formula	space group	system	method	result	experimental value
Sn2V2STe7	P3m1	-	rev-vdW-DF2	near-Fermi-level density of states (DOS, window half-width ≈ 0.4 eV) 0.681 states/eV per atom; spin polarization around the Fermi energy -5.88 %; largest local magnetic moment (spin contribution) 0.850 μ_B	-
Ir3Sc2Ti2	R-3m, #166	-	PET-MAD-S 1.6 (machine-learned potential)	shear modulus (VRH average) 64.57 GPa; modulus of elasticity (Hill average) 167.6 GPa; elastic stiffness coefficient c11 236.6 GPa; elastic stiffness coefficient c12 101.5 GPa; elastic stiffness coefficient c13 98.57 GPa; elastic stiffness coefficient c33 184.1 GPa	-
Li2MgSnS4	Pc	-	r²SCAN	ΔHf -1.24 eV atom⁻¹	-
6H-SZn	-	-	GGA-PBEsol	theoretical E_gap 2.11 eV	band gap 3.84 eV (6H)
CaPS3	R-3, #148	uniaxially strained by +3% along [1-100]	HSE06+D3	theoretical Eg (direct) 3.903 eV; ΔE vs. the undeformed cell 3.774 meV per atom; axial stress under uniaxial loading (tensile positive) 1.714 GPa	-
Hf2CoMg	F-43m	-	PBEsol+DMFT	largest paramagnetic-state d-shell local moment at long times 0.262 μ_B; largest unscreened (instantaneous) d-shell local moment 1.506 μ_B; quasiparticle mass renormalization 1.186	-
MoW5Ir4Ni2	Cm	-2.4% biaxial strain in the (001) plane	r²SCAN	near-Fermi-level density of states (DOS, window half-width ≈ 0.4 eV) 0.680 states/eV per atom; average of the two in-plane principal stresses (tension taken as positive) -12.14 GPa	-
Ag2Cs3I	P4/mmm, #123	-	MACE-MPA-0+D3(BJ) (machine-learned potential)	shear modulus (VRH average) 7.18 GPa; modulus of elasticity (Hill average) 17.59 GPa; elastic stiffness coefficient c11 20.09 GPa; elastic stiffness coefficient c12 6.16 GPa; elastic stiffness coefficient c13 6.44 GPa; elastic stiffness coefficient c33 17.59 GPa	-